| formula | symmetry | method | result |
|---|---|---|---|
| SnGaZr4C2 | P-6m2 | HSE06 | lowest zone-centre optic mode frequency (negative when imaginary) 70.93 cm-1 |
| Na2In4I3Cl3 | C2 | r2SCAN | D_calc 4.188 g/cm3; mean nearest-neighbour distance 2.951 Å; lattice constant a 7.378 Å; unit-cell edge length b 14.88 Å; c-axis length 7.817 Å; conventional-cell β 113.5 deg |
| CuGeBiTe | R3m | SevenNet-0 (machine-learned potential) | bulk modulus B0 46 GPa |
| ordered Ta0.25Nb0.75Mo | Pmm2 | HSEsol | V/N 16.5 Å³/atom |